Calculated properties

## (110) surface of ZnF₂, ligand transfer F* + Si(CH3)4 → CH3* + SiF(CH3)3, which hands CH3 to a top Zn atom (originally bonded to 5 F), periodic surface cell, 1.65 nm² in area
transition-state theory on rev-vdW-DF2//r2SCAN+rVV10 results
remark: r2SCAN+rVV10 missed its lab check on barriers
log10 of the rate constant (s⁻¹) from the adsorbed state at 150 °C: -5.8
log10 of the rate constant (s⁻¹) from the adsorbed state at 250 °C: -2.2
log10 of the rate constant (s⁻¹) from the adsorbed state at 350 °C: 0.2

## hydroxylated m-HfO₂(001) with 7.6 bridging OH groups per nm², reaction O-Hf(NEtMe)3* + H2O → O-Hf(NEtMe)2(OH)* + HNEtMe (co-reactant's ligand exchange; following O-H* + Hf(NEtMe)4 → O-Hf(NEtMe)3* + HNEtMe; the grafted Hf is bonded to two O and one OH of the surface), slab model with a 1.06 nm² lateral cell
transition-state theory on ωB97M-V//r2SCAN+rVV10 results
remark: r2SCAN+rVV10 missed its lab check on barriers; a higher saddle may lie on the way; the barrier may be largely the molecule's release from another site
log10 of the rate constant in s⁻¹ from the adsorbed state at 400 °C: 6.3